First-principles data

transition-state theory on HSE06-D3(BJ)//r2SCAN+rVV10 with a ωB97M-V cluster correction predicts that the reaction Ge-O-H* + SiCl4 → Ge-O-SiCl3* + HCl (next cycle's ligand exchange; following O-H* + GeCl4 → O-GeCl3* + HCl and then O-GeCl3* + H2O → O-GeCl2(OH)* + HCl and then O-GeCl2(OH)* + H2O → O-GeCl(OH)2* + HCl and then O-GeCl(OH)2* + H2O → O-Ge(OH)3* + HCl; the grafted Ge is bonded to one O of the surface) on α-cristobalite SiO$_2$(101) with a single-silanol density of 4.9 nm⁻² (calculated in a cell of 1.63 square nanometers) (remark: r2SCAN+rVV10 missed its lab check on barriers; a lower path may exist) has a decadic logarithm of the rate of passage over the barrier (s⁻¹ per empty site) starting from gas at 1 Torr and 100 °C of -3.8, a decadic logarithm of the rate of passage over the barrier (s⁻¹ per empty site) starting from gas at 1 Torr and 200 °C of -2.8, a decadic logarithm of the rate of passage over the barrier (s⁻¹ per empty site) starting from gas at 1 Torr and 300 °C of -2.1, a decadic logarithm of the rate of passage over the barrier (s⁻¹ per empty site) starting from gas at 1 Torr and 400 °C of -1.5, a common logarithm of the rate coefficient in s⁻¹ for reaction from the adsorbed state at T = 100 °C of 1.4 and a common logarithm of the rate coefficient in s⁻¹ for reaction from the adsorbed state at T = 200 °C of 3.6.